Calculated properties

compound, method, energy relative to the initial configuration [eV]
"Si: the Si(001) surface with 3 N and 2 H added, structure 59ba16", PBEsol, -0.69